formula, space group, case, theory, remark, result
Sc-O hydrolysis step in acidic wet etching of Sc2O3 (modeled by the Sc(OH)F(H2O)-OSc(OH)2(H2O) cluster) with aqueous H3O⁺, -, "3 further explicit waters, etchant at 1 mol/L, hydrolysis", PBE0-D3(BJ)/SMD//B3LYP-D4, "this method missed its lab check; the metal has fewer neighbors than in many solids, so may react far more easily than its film; the metal may hold too few waters; ωB97M-V's barriers on metals are below measured ones; forms with a further bridge, which can be much lower, were left out", Gibbs free energy of activation ΔG‡ at 25 °C for the greatest climb from the reactants or any previously reached minimum 50.1 kJ mol⁻¹; per-bond log10 TST rate (rate in s⁻¹) for 1 M etchant at T = 25 °C 4.0
the reaction AlH2(CH3)* → AlH2* + CH3* on Al-terminated Al3Ti(110), -, -, RPBE//rev-vdW-DF2, this method puts whole depositions too far uphill, "reaction energy relative to isolated adsorbed species, without coadsorbate interactions 0.55 eV"
isolated system of one neutral argon atom and one neutral manganese atom, -, "lowest electronic state found, relative to the separate atoms", scalar-relativistic PBE0, not checked against measurements, V(r = 3 Å) 0.197 eV; V(r = 3.25 Å) 0.101 eV; V(r = 3.5 Å) 0.047 eV
dissociation of adsorbed SiBr2 into SiBr* and Br* on Si-terminated t-WSi2(112) (tetragonal), -, -, harmonic transition-state theory on r2SCAN+rVV10//rev-vdW-DF2, the same calculation in rev-vdW-DF2 missed its lab check on barriers, "lg(k_fwd/s⁻¹) at 200 °C 10.0; lg(k_fwd/s⁻¹) at 300 °C 10.4; lg(k_fwd/s⁻¹) at 400 °C 10.7; log10 of the site-normalized backward rate constant in s⁻¹ at unit coverages, 300 °C 7.3; log10 of the reactive sticking probability at 300 °C 0.0"
alpha-beryllium oxide, -, "Ge at the Be position, charge +2", PBEsol, -, Ge–O distance to the 3 nearest O neighbors 1.77 Å; Ge–O stretching force constant for the 3 nearest O neighbors 23.1 eV/Å²; interatomic distance r(Ge–O) to the 4th closest O atom 1.78 Å; bond-stretching force constant k between Ge and its 4th closest O atom 20.7 eV/Å²
the Σ9 (111)/(-1-15)[1-10] asymmetric tilt grain boundary in rock-salt MgO, -, -, HSE06, not checked against measurements, W_sep (work of separation) 1.61 J m-2
"Pca2₁ ZrO2 with Ce on 12.5% of cation sites, the dopants filling neighbouring cation planes one after another along b", -, "stress-free, Zr28Ce4O64 cell", r2SCAN, -, "mean static k value at fixed strain 29.7; static dielectric constant for E ∥ a (long axis), clamped cell 23.7; static dielectric constant along b at fixed strain 30.5; polar-axis (c) static dielectric constant, strain-clamped 34.8"
a-Al2O3 with OH coverage of 7.2 nm⁻², -, "surface Al atom (bonded to 5 O, and to O of the adsorbate; 3.4 Å below the adsorbate-free surface's top heavy atom) beside intact adsorbed H2O, coverage 0.90 per nm²", r2SCAN ΔSCF on r2SCAN+rVV10 geometries, "one small patch, and a learned potential made the glass; the surface is metastable, as it has a lower form; its calibration, in a metal, may not carry over", Al 2p3/2 XPS binding energy referred to the vacuum level of the surface before adsorption and calibrated to a single measured peak 79.28 eV
gaseous SiH2(iPr), -, name: dihydrido(isopropyl)silicon, ωB97M-V//ωB97X-D3(BJ), -, Si 3p character of the orbital vacated on vertical ionization 76 %; Si 3s character of the orbital vacated on vertical ionization 9 %; H 1s character of the orbital vacated on vertical ionization 8 %; C 2p character of the orbital vacated on vertical ionization 5 %; RMS radius of the orbital vacated by vertical ionization 1.6 Å
amorphous TiO2 with 4.1×10¹⁴ OH/cm², -, "tetrakis(dimethylamido)hafnium adsorbed on a full inhibitor layer of ethanol (bound by EtOH + OH* → C2H5O* + H2O; 4.1 per nm²), less one molecule per cell,, 1.46 nm² cell", transition-state theory on HSE06-D3(BJ)//r2SCAN+rVV10, not checked against measurements; one patch of a glass that a learned potential made; with estimated vibrations, "molecular desorption activation energy from the local Arrhenius slope at 250 °C 1.67 eV; log10[k_des,mol (s⁻¹)] at 150 °C 3.1; log10[k_des,mol (s⁻¹)] at 250 °C 6.9; log10[k_des,mol (s⁻¹)] at 350 °C 9.4"
a-Si3N4 with an areal density of 4.3 per nm² for NH2 and 4.3 per nm² for NH, -, "tricarbonyl(cycloheptatriene)molybdenum adsorbed on a full inhibitor layer of acetic acid (bound by AcOH + NH2* → C2H3O2* + NH3; 4.3 per nm²), less one molecule per cell,, 1.16 nm² cell", HSE06-D3(BJ)//r2SCAN+rVV10, not checked against measurements; one patch of a glass that a learned potential made; the slab has a lower form, "adsorption energy for molecular (undissociated) adsorption, negative if favorable -0.89 eV"
the gas-phase reaction Hf(iPr)(OMe)3 → Hf(OMe)3 + iPr, -, -, a collision-limit estimate on ωB97M-V//PBE0-D3(BJ), not checked against measurements, upper-limit estimate of log10(k_∞ / s⁻¹) at T = 200 °C -10.0; upper-limit estimate of log10(k_∞ / s⁻¹) at T = 300 °C -4.6; upper-limit estimate of log10(k_∞ / s⁻¹) at T = 400 °C -0.7
4H-SiC, P63mc, "In on Si's site, 4H polytype, charge -1, on the Si site with 4 C at 1.89 to 1.90 Å", r2SCAN, such values missed their lab check, "initial-state C 1s core-level binding energy shift relative to the pristine crystal, averaged over 3 atoms at 2.1 Å from the defect center (lower value of 2 inequivalent site types at that distance) -0.97 eV; initial-state C 1s core-level binding energy shift relative to the pristine crystal for an atom 2.1 Å from the defect center (higher value of 2 inequivalent site types at that distance) -0.91 eV"
InGaZnO4, P2/m, "Hg on Ga's site, Ga and Zn ordered in rows, charge -1, atom: O with 1 Ga at 1.83 Å, 2 Zn at 1.92 to 2.12 Å and 1 Hg at 2.27 Å, 2.3 Å from the defect", PBEsol ΔSCF on r2SCAN geometries, such values missed their lab check, O 1s binding energy shift with respect to the corresponding site in the pristine bulk -0.92 eV; O 1s binding energy minus its site-averaged value in the defect-free lattice -0.66 eV
HCO⁻ formation from CF3CHO by gas-phase DEA with loss of neutral CF3, -, parent molecule: trifluoroacetaldehyde, B2GP-PLYP-D3(BJ)//ωB97X-D3(BJ), not checked against measurements, thermochemical threshold at 0 K 3.18 eV
clean p(2×2) Ge(100) with tilted (buckled) surface dimers and adsorbed CH3F, -, "coverage 0.78 per nm², intact", RPBE-D3//r2SCAN+rVV10, the same calculation in r2SCAN+rVV10 missed its lab check, "electronic adsorption energy ΔE_ads, exothermic negative -0.20 eV"